Computed values

Calculations on the product-side complex on the gas-phase ligand-exchange pathway from VOCl$_{3}$ + Al(CH$_{3}$)$_{3}$ to VO(CH$_{3}$)Cl$_{2}$ + Al(CH$_{3}$)$_{2}$Cl (singlet) with ωB97X-D3(BJ) yield an interatomic distance R(V-Cl) for the bond cleaved during the reaction of 3.63 Å, a bond order (Mayer) of the V–Cl bond broken on going from reactants to products of 0.06, an interatomic distance R(Al-C) for the bond cleaved during the reaction of 3.82 Å, a bond order (Mayer) of the Al–C bond broken on going from reactants to products of 0.00, a V-C bond distance (bond that forms during the reaction) of 1.96 Å and a Mayer bond order for the vanadium–carbon bond established in the course of the reaction of 1.17.